Calculated properties

Q: What does PET-MAD-S 1.6 (machine-learned potential) give for a neutral Ga-on-P antisite in GaAlPN (Pmm2) (32-atom cell, from the pure elements)?
A: The defect formation energy is 1.9 eV.

Q: What does PBE+D3(BJ) give for a neutral vacancy on the sulfur sublattice (site 3 of 3) in ordered WS1.5Se0.5 (P3m1) (24-atom cell, chemical potentials of the pure elements)?
A: The defect formation energy is 3.6 eV.

Q: What does r2SCAN+D3(BJ)-ATM give for a neutral vacancy on the fluorine sublattice (site 2 of 4) in NaSb3F10 (P6_3) (28-atom cell, chemical potentials of the pure elements) (remark: doubtful: it includes the strain energy of another functional's geometry)?
A: The defect formation energy is 4.9 eV.

Task: estimate the PBE result for a neutral vacancy on the aluminum sublattice (site 2 of 6) in ordered AlP0.5As0.5 (Pm) (24-atom cell, chemical potentials of the pure elements) (remark: doubtful: the cell, or its vacuum, may be too small for this result).
Answer: defect formation energy 3.3 eV

Task: estimate the r2SCAN+SOC result for a neutral carbon interstitial in WTi3CN (Imm2) (30-atom cell, chemical potentials of the pure elements) (remark: doubtful: it includes the strain energy of another functional's geometry).
Answer: defect formation energy -1.8 eV

Task: estimate the PET-OMat-S (machine-learned potential) result for a neutral tungsten interstitial in ordered WS1.25Se0.75 (P3m1) (36-atom cell, chemical potentials of the pure elements) (remark: doubtful: it includes the strain energy of another functional's geometry).
Answer: defect formation energy 3.3 eV

Q: What does r2SCAN give for a neutral gallium-on-aluminum antisite defect in ordered Ga0.5Al0.5P0.5Sb0.5 (R3m) (28-atom cell, chemical potentials of the pure elements) (remark: doubtful: it includes the strain energy of another functional's geometry)?
A: The defect formation energy is 0.1 eV.

Task: estimate the r2SCAN result for a neutral aluminum interstitial in Al3BN4 (P-42m) (32-atom supercell at +2.4% equibiaxial strain parallel to (001), pure elements as reservoirs) (remark: doubtful: it includes the strain energy of another functional's geometry).
Answer: defect formation energy 4.9 eV

Q: What does PET-MAD-S 1.6 (machine-learned potential) give for a neutral Be-on-Si antisite in chalcopyrite BeSiN2 (I-42d) (32-atom cell, from the pure elements)?
A: The defect formation energy is 4.7 eV.

Task: estimate the r2SCAN result for a neutral vacancy on the phosphorus sublattice (next to 1 Mo, 4 Ta and 1 W) in ordered TaW0.5Mo0.5P2 (Amm2) (24-atom cell, chemical potentials of the pure elements).
Answer: defect formation energy 3.9 eV

Task: estimate the PBEsol+D3 result for a neutral gallium-on-boron antisite defect in GaBP2 (R3m) (28-atom cell, chemical potentials of the pure elements) (remark: doubtful: it includes the strain energy of another functional's geometry).
Answer: defect formation energy -0.7 eV

Q: What does SevenNet-l3i5 (machine-learned potential) give for a neutral vacancy on the iridium sublattice in rutile IrO2 (oxygen-rich, 24 atoms/cell)?
A: The defect formation energy is 0.7 eV.

Q: What does PBEsol+D3 give for a neutral nitrogen interstitial in AlGa4InN6 (Cm) (36-atom cell, chemical potentials of the pure elements) (remark: doubtful: it includes the strain energy of another functional's geometry)?
A: The defect formation energy is 3.4 eV.

Task: estimate the PBE result for a neutral vacancy on the oxygen sublattice (site 1 of 2) in ZnMg2O3 (C2/m) (36-atom cell, chemical potentials of the pure elements).
Answer: defect formation energy 5.3 eV

Q: What does PBE give for a neutral Hf vacancy (site 3 of 3) in Hf2TaNbC4 (C2/m) (32-atom cell, from the pure elements) (remark: doubtful: it relaxed to a cell whose proportions differ from the given one's by over 8%)?
A: The defect formation energy is 6.3 eV.

Q: What does r2SCAN give for a neutral Cu vacancy (site 3 of 3) in AgCu5Sn2 (Pmm2) (32-atom cell, from the pure elements)?
A: The defect formation energy is 0.1 eV.